1. Zn3MnVN4 (P-43m): DFT (r2SCAN) (remark: the magnetic order is undecided) largest atomic moment 4.21 μB, magnetisation 0.00 T, size of the spin polarisation at Fermi level 0.00 %, lead of parallel spins over the best other order -61 meV per magnetic atom
2. RuZnF₇ (P3̄): r2SCAN+rVV10 largest atomic moment 1.53 μB, magnetisation 0.00 T, lead of parallel spins over the best other order -2 meV per magnetic atom